{"formula": "monoclinic Pd3Co2In2", "sg": "C2/m", "xc": "BEEF-vdW", "formation energy from the elements [eV/atom]": -0.14}
{"formula": "orthorhombic Zr2CrMnCo2", "sg": "Cmcm", "xc": "hybrid DFT (HSE06)", "remark": "doubtful: the cell isn't fully relaxed", "formation energy from the elements [eV/atom]": 0.00}
{"formula": "tetragonal TiSnS4", "sg": "P-4m2", "xc": "PET-OMat-S (machine-learned potential)", "formation energy from the elements [eV/atom]": -0.79}
{"formula": "Sc3BiN2", "sg": "P63/mmc", "xc": "DFT (PBEsol)", "formation energy from the elements [eV/atom]": -1.57}
{"formula": "orthorhombic NbMoPtAl5", "sg": "Pmm2", "xc": "DFT (PBEsol)", "formation energy from the elements [eV/atom]": -0.47}
{"formula": "monoclinic NaHgTe", "sg": "C2/m", "xc": "WC", "formation energy from the elements [eV/atom]": -0.44}
{"formula": "hexagonal CaCuBi", "sg": "P63/mmc", "xc": "DFT (r2SCAN)", "formation energy from the elements [eV/atom]": -0.58}
{"formula": "orthorhombic WMo2CrC4", "sg": "Imm2", "case": "Imm2 ordered phase, 67% dissimilar pairs", "xc": "DFT (PBEsol)", "formation energy from the elements [eV/atom]": -0.15}
{"formula": "hexagonal LaF3 (lanthanum trifluoride)", "sg": "P63/mmc", "lab value": "LaF3 (P-3c1): formation enthalpy = -1763.9 kJ/mol", "xc": "PBEsol+D3(BJ)", "formation energy from the elements [eV/atom]": -4.27}
{"formula": "rhombohedral In2Ga3Al2Sb7", "sg": "R3m", "xc": "hybrid DFT (HSE06)", "formation energy from the elements [eV/atom]": -0.23}
{"formula": "trigonal Ni5Cu4Sn2Sb", "sg": "P3m1", "xc": "DFT (PBEsol)", "formation energy from the elements [eV/atom]": -0.02}
{"formula": "tetragonal Na2InGaSe4", "sg": "I-4", "xc": "DFT (r2SCAN)", "formation energy from the elements [eV/atom]": -1.01}
{"formula": "monoclinic BeGePSb", "sg": "Cc", "xc": "DFT (r2SCAN)", "formation energy from the elements [eV/atom]": -0.13}
{"formula": "cubic CrFe3Te4", "sg": "P-43m", "xc": "optB88-vdW", "remark": "doubtful: it includes the strain energy of another functional's geometry", "formation energy from the elements [eV/atom]": 0.15}
{"formula": "tetragonal Nb7Pb", "sg": "I4/mmm", "xc": "MACE-MPA-0 (machine-learned potential)", "formation energy from the elements [eV/atom]": 0.07}
{"formula": "tetragonal Ti3Fe4Ga", "sg": "P4/mmm", "xc": "AM05", "remark": "doubtful: it includes the strain energy of another functional's geometry", "formation energy from the elements [eV/atom]": -0.42}
{"formula": "rhombohedral SrPbH6", "sg": "R-3", "xc": "DFT (PBEsol)", "formation energy from the elements [eV/atom]": 0.15}
{"formula": "tetragonal TiTaCo4Ag2", "sg": "P-4m2", "xc": "TM", "remark": "doubtful: it includes the strain energy of another functional's geometry", "formation energy from the elements [eV/atom]": 0.11}
{"formula": "rhombohedral In7As3Bi4", "sg": "R3m", "xc": "BEEF-vdW", "remark": "doubtful: it includes the strain energy of another functional's geometry", "formation energy from the elements [eV/atom]": -0.02}
{"formula": "triclinic BaAgAuSiTe3Se", "sg": "P1", "xc": "DFT (LDA)", "remark": "doubtful: it includes the strain energy of another functional's geometry", "formation energy from the elements [eV/atom]": -0.50}
{"formula": "tetragonal Fe3Ir4Si", "sg": "I4/mmm", "xc": "PET-OMat-S (machine-learned potential)", "remark": "not the ground state", "formation energy from the elements [eV/atom]": -0.16}
{"formula": "tetragonal BaYCrNiO5", "sg": "P4mm", "xc": "DFT (PBEsol)", "formation energy from the elements [eV/atom]": -2.41}
{"formula": "Rb4BeAsP", "sg": "Cm", "xc": "PET-MAD-S 1.6 (machine-learned potential)", "formation energy from the elements [eV/atom]": -0.51}
{"formula": "rhombohedral Hg2Zn3SSe4", "sg": "R3m", "xc": "DFT (r2SCAN)", "formation energy from the elements [eV/atom]": -0.58}